Calculated properties

* a single W adatom on Cu(111): DFT-PBEsol (remark: the same calculation in r2SCAN+rVV10 missed its lab check on barriers) hopping diffusion barrier in the easiest direction 0.026 eV